Simulation summary

DFT-r2SCAN run on HfNi7 (space group P-6m2), +1.2% shear strain between [1-100] and [0001] finished: density of states within about 0.2 eV of the Fermi level = 1.319 states/eV per atom, spin polarisation near the Fermi level = -72.00 %, largest spin moment on one atom = 0.661 μB
DFT (LDA) run on Fe7Al (space group I4/mmm), +1.2% biaxial strain in the (001) plane finished: density of states within about 0.2 eV of the Fermi level = 1.015 states/eV per atom, spin polarisation near the Fermi level = 28.27 %, largest spin moment on one atom = 2.198 μB, magnetocrystalline anisotropy (positive for an easy axis) = -0.034 meV/atom, magnetocrystalline anisotropy per volume (positive for an easy axis) = -0.509 MJ/m³, orbital moment of the most magnetic element = 0.038 μB